The (100) surface of SrMgAg (Pnma) (7.7 Å film) was studied in DFT (PBEsol), where its surface energy equals 0.7 J/m².